With SG4, we obtain for hexagonal CuNiBa in P-6m2 a lowest optical phonon at the zone centre (negative if imaginary) of 92.07 cm⁻¹.
With r2SCAN, we obtain for cubic Ta (tantalum) in Im-3m (-1% uniaxial strain along [001]) a resistivity from phonons at 300 K (in the basal plane) of 14.34 μΩ cm, a resistivity from phonons at 300 K (along c) of 13.88 μΩ cm, an electron-phonon coupling constant λ of 1.013 and an electrons' mean free path at 300 K of 3.387 nm. In experiments on unstrained Ta (Im-3m), the resistivity is 12.5 μΩ cm and the electron–phonon coupling constant is 0.69 (empirical, from tunnelling or Tc measurements). In experiments on unstrained Ta (bcc, Im-3m), the resistivity is 12.5 μΩ cm (298 K).
With HSE12s, we obtain for orthorhombic Y5SbP4 in Immm a density of states within about 0.2 eV of the Fermi level of 0.079 states/eV per atom.
With r²SCAN+D3(BJ), we obtain for Na2SrOsO6 in Fm-3m a mean electron effective mass of 0.80 electron masses.